{"formula": "Bi2 O2 Sr5", "sg": "No. 123", "xc": "r²SCAN+rVV10 shifted to the HSE06 gap", "static index of refraction (electronic only)": 2.73, "high-frequency dielectric constant ε∞": 7.43, "real refractive index (589 nm)": 3.18, "long-wavelength birefringence": 0.207, "refractive-index anisotropy at 589 nm": 0.072, "optical absorption edge at 1 μm⁻¹ (direct transitions only) [eV]": 1.42}
{"formula": "Cd1 Cl6 Cs1 Cu1", "sg": "No. 149", "xc": "r²SCAN+rVV10 shifted to the HSE06 gap", "static index of refraction (electronic only)": 1.92, "high-frequency dielectric constant ε∞": 3.69, "real refractive index (589 nm)": 2.40, "long-wavelength birefringence": 0.061, "refractive-index anisotropy at 589 nm": 0.071, "optical absorption edge at 1 μm⁻¹ (direct transitions only) [eV]": 1.85}
{"formula": "Ca1 La2 O4", "sg": "No. 62", "xc": "r²SCAN shifted to the HSE06 gap", "static index of refraction (electronic only)": 2.00, "high-frequency dielectric constant ε∞": 3.99, "real refractive index (589 nm)": 2.04, "long-wavelength birefringence": 0.050, "refractive-index anisotropy at 589 nm": 0.053, "Abbe number Vd": 36}
{"formula": "Pb(PF6)F", "sg": "P-1", "xc": "r²SCAN shifted to the HSE06 gap + spin-orbit coupling", "static index of refraction (electronic only)": 1.60, "high-frequency dielectric constant ε∞": 2.57, "real refractive index (589 nm)": 1.62, "long-wavelength birefringence": 0.042, "refractive-index anisotropy at 589 nm": 0.045, "Abbe number Vd": 54}
{"formula": "C5H13Cl3N2Zn", "sg": "No. 4", "xc": "r²SCAN+rVV10 shifted to the HSE06 gap", "static index of refraction (electronic only)": 1.63, "high-frequency dielectric constant ε∞": 2.64, "real refractive index (589 nm)": 1.64, "long-wavelength birefringence": 0.033, "refractive-index anisotropy at 589 nm": 0.036, "Abbe number Vd": 56}
{"formula": "B2 Bi1 H1 O5", "sg": "No. 144", "xc": "r²SCAN shifted to the HSE06 gap + spin-orbit coupling", "static index of refraction (electronic only)": 1.99, "high-frequency dielectric constant ε∞": 3.94, "real refractive index (589 nm)": 2.04, "long-wavelength birefringence": 0.007, "refractive-index anisotropy at 589 nm": 0.008, "Abbe number Vd": 27}
{"formula": "Br2 Cl1 Rb3", "sg": "No. 71", "xc": "r²SCAN+rVV10 shifted to the HSE06 gap", "static index of refraction (electronic only)": 1.58, "high-frequency dielectric constant ε∞": 2.51, "real refractive index (589 nm)": 1.60, "long-wavelength birefringence": 0.001, "refractive-index anisotropy at 589 nm": 0.001, "Abbe number Vd": 41}
{"formula": "Ag2 Ca1 F12", "sg": "No. 115", "xc": "r²SCAN+rVV10 shifted to the HSE06 gap", "static index of refraction (electronic only)": 1.94, "high-frequency dielectric constant ε∞": 3.77, "real refractive index (589 nm)": 2.08, "long-wavelength birefringence": 0.008, "refractive-index anisotropy at 589 nm": 0.033, "Abbe number Vd": 8.2}
{"formula": "Ac1 K1 O6 Se2", "sg": "No. 148", "xc": "r²SCAN shifted to the HSE06 gap", "static index of refraction (electronic only)": 1.75, "high-frequency dielectric constant ε∞": 3.08, "real refractive index (589 nm)": 1.78, "long-wavelength birefringence": 0.135, "refractive-index anisotropy at 589 nm": 0.145, "Abbe number Vd": 40}
{"formula": "Al1 Bi2 Ga1 O6", "sg": "No. 14", "xc": "r²SCAN shifted to the HSE06 gap", "static index of refraction (electronic only)": 2.40, "high-frequency dielectric constant ε∞": 5.77, "real refractive index (589 nm)": 2.50, "long-wavelength birefringence": 0.035, "refractive-index anisotropy at 589 nm": 0.040, "Abbe number Vd": 20}
{"formula": "Ba1 O8 Sr1 Y4", "sg": "No. 26", "xc": "r²SCAN shifted to the HSE06 gap", "static index of refraction (electronic only)": 1.93, "high-frequency dielectric constant ε∞": 3.71, "real refractive index (589 nm)": 1.96, "long-wavelength birefringence": 0.028, "refractive-index anisotropy at 589 nm": 0.030, "Abbe number Vd": 43}
{"formula": "C18H12N2O4Zn", "sg": "No. 2", "xc": "r²SCAN+rVV10 shifted to the HSE06 gap", "static index of refraction (electronic only)": 1.73, "high-frequency dielectric constant ε∞": 3.00, "real refractive index (589 nm)": 1.78, "long-wavelength birefringence": 0.224, "refractive-index anisotropy at 589 nm": 0.249, "Abbe number Vd": 23}
{"formula": "alpha-CrPO4", "xc": "r²SCAN+U shifted to the HSE06 gap", "static index of refraction (electronic only)": 1.77, "high-frequency dielectric constant ε∞": 3.12, "real refractive index (589 nm)": 1.79, "long-wavelength birefringence": 0.071, "refractive-index anisotropy at 589 nm": 0.074, "Abbe number Vd": 39}
{"formula": "Li1 O6 Os1 Pm2", "sg": "No. 14", "xc": "r²SCAN shifted to the HSE06 gap", "static index of refraction (electronic only)": 2.21, "high-frequency dielectric constant ε∞": 4.87, "real refractive index (589 nm)": 2.32, "long-wavelength birefringence": 0.090, "refractive-index anisotropy at 589 nm": 0.143, "optical absorption edge at 1 μm⁻¹ (direct transitions only) [eV]": 2.70}
{"formula": "Bi1 La1 Li2 Se4", "sg": "No. 10", "xc": "r²SCAN shifted to the HSE06 gap + spin-orbit coupling", "static index of refraction (electronic only)": 3.00, "high-frequency dielectric constant ε∞": 9.00, "real refractive index (589 nm)": 3.91, "long-wavelength birefringence": 0.128, "refractive-index anisotropy at 589 nm": 0.408, "optical absorption edge at 1 μm⁻¹ (direct transitions only) [eV]": 2.07}
{"formula": "Ba2SrSc2O6", "sg": "I4/mmm", "xc": "r²SCAN shifted to the HSE06 gap", "static index of refraction (electronic only)": 1.94, "high-frequency dielectric constant ε∞": 3.78, "real refractive index (589 nm)": 1.98, "long-wavelength birefringence": 0.029, "refractive-index anisotropy at 589 nm": 0.032, "Abbe number Vd": 35}